* InAgO (P4/mmm): GGA-PBEsol lowest zone-centre optic mode frequency (negative when imaginary) -78.80 cm⁻¹
* SbGaAs2 (Cm): MACE-MPA-0 (machine-learned potential) lowest zone-centre optic mode frequency (negative when imaginary) 36.79 cm⁻¹
* Ti2Nb3VN6 (P3m1): SevenNet-l3i5 (machine-learned potential) lowest zone-centre optic mode frequency (negative when imaginary) 72.03 cm⁻¹
* gamma-P3N5 (Imm2), under biaxial strain of -1.2% in the (001) plane: LDA lowest zone-centre optic mode frequency (negative when imaginary) 267.6 cm⁻¹, average electronic part of the relative permittivity 5.305, long-wavelength index of refraction (isotropic average) 2.303
* gamma-TiAl (P4/mmm): GGA-PBEsol lowest zone-centre optic mode frequency (negative when imaginary) 272.4 cm⁻¹
* TiMoSi2 (Pmmm): PET-MAD-S 1.6 (machine-learned potential) lowest zone-centre optic mode frequency (negative when imaginary) -107.2 cm⁻¹
* ordered CdS0.4Se0.2Te0.4 (R3m), under uniaxial strain of -2.25% in the [0001] direction: r²SCAN lowest zone-centre optic mode frequency (negative when imaginary) 20.57 cm⁻¹
* ordered Hf0.2Zr0.8S2 (I4/m): SevenNet-0 (machine-learned potential) lowest zone-centre optic mode frequency (negative when imaginary) 79.82 cm⁻¹
* AlNO4 (I-4): GGA-PBEsol lowest zone-centre optic mode frequency (negative when imaginary) 177.6 cm⁻¹, average electronic part of the relative permittivity 2.743, long-wavelength index of refraction (isotropic average) 1.656, extraordinary minus ordinary refractive index -0.004
* YAl3O6 (R3): MACE-MPA-0 (machine-learned potential) lowest zone-centre optic mode frequency (negative when imaginary) 160.4 cm⁻¹
* NiSi2 (Fm-3m), +1.5% uniaxial strain along [001]: r²SCAN lowest zone-centre optic mode frequency (negative when imaginary) 316.4 cm⁻¹
* Al2Cu (P-3m1), under biaxial strain of -1% in the (0001) plane: PET-OMat-S (machine-learned potential) lowest zone-centre optic mode frequency (negative when imaginary) 113.2 cm⁻¹
* W7Re (C2/m): GFN1-xTB (tight binding) lowest zone-centre optic mode frequency (negative when imaginary) 73.04 cm⁻¹
* Ga2PAs (R3m), on the lattice of In2PAs: PET-OMat-S (machine-learned potential) lowest zone-centre optic mode frequency (negative when imaginary) 53.55 cm⁻¹
* LiSbS2 (P-3m1): GGA-PBE lowest zone-centre optic mode frequency (negative when imaginary) 64.12 cm⁻¹
* PbZn3SeSTe2 (Cm): GGA-PBE lowest zone-centre optic mode frequency (negative when imaginary) 33.37 cm⁻¹
* ordered Ta0.5Nb0.5Si0.75Ge0.25 (Pm): PET-OMAD-S (machine-learned potential) lowest zone-centre optic mode frequency (negative when imaginary) 37.65 cm⁻¹
* wurtzite InSb: revPBE lowest zone-centre optic mode frequency (negative when imaginary) 29.49 cm⁻¹
* zinc-blende AlP (F-43m), (001) in-plane biaxial strain of +2.25%, no out-of-plane cell relaxation: GGA-PBE lowest zone-centre optic mode frequency (negative when imaginary) 404.5 cm⁻¹, average electronic part of the relative permittivity 8.232, long-wavelength index of refraction (isotropic average) 2.869, extraordinary minus ordinary refractive index -0.021; vs expt.: unstrained AlP (sphalerite, F-43m): electronic permittivity = 7.5 (derived from refractive index measurements); unstrained AlP (zincblende, F-43m): refractive index = 3 (300 K)
* cubic WO3, under biaxial strain of +0.5% in the (001) plane: r²SCAN lowest zone-centre optic mode frequency (negative when imaginary) -299.4 cm⁻¹
* ordered GaP0.75Sb0.25 (Cm): r²SCAN lowest zone-centre optic mode frequency (negative when imaginary) 60.46 cm⁻¹
* PtPdGeSi (P21): PET-OMat-S (machine-learned potential) lowest zone-centre optic mode frequency (negative when imaginary) 52.54 cm⁻¹
* wurtzite AlSb: WC lowest zone-centre optic mode frequency (negative when imaginary) 44.15 cm⁻¹
* SrZrO3 (Amm2): LDA lowest zone-centre optic mode frequency (negative when imaginary) -34.81 cm⁻¹
* ordered Ta0.5Nb0.5C (P-3m1), constrained to the TaMoC2 lattice: GGA-PBEsol lowest zone-centre optic mode frequency (negative when imaginary) -63.09 cm⁻¹
* HfZrN (Cmmm): GGA-PBEsol lowest zone-centre optic mode frequency (negative when imaginary) 28.79 cm⁻¹
* PdCo2Ni (P21/m): PET-OMat-S (machine-learned potential) lowest zone-centre optic mode frequency (negative when imaginary) 98.47 cm⁻¹
* Be3HgO4 (I-42m): r2SCAN+rVV10 lowest zone-centre optic mode frequency (negative when imaginary) 149.4 cm⁻¹
* ScTi3O4 (Cmmm): MACE-MPA-0 (machine-learned potential) lowest zone-centre optic mode frequency (negative when imaginary) -171.4 cm⁻¹
* HfNb3O8 (Immm): MACE-MPA-0 (machine-learned potential) lowest zone-centre optic mode frequency (negative when imaginary) 69.29 cm⁻¹
* ordered Mg0.5Zn0.5O (R3m), under biaxial strain of +2% in the (0001) plane: GGA-PBE lowest zone-centre optic mode frequency (negative when imaginary) 125.8 cm⁻¹, average electronic part of the relative permittivity 3.905
* Zn2SSe (P3m1), at 3 GPa: LDA lowest zone-centre optic mode frequency (negative when imaginary) 29.46 cm⁻¹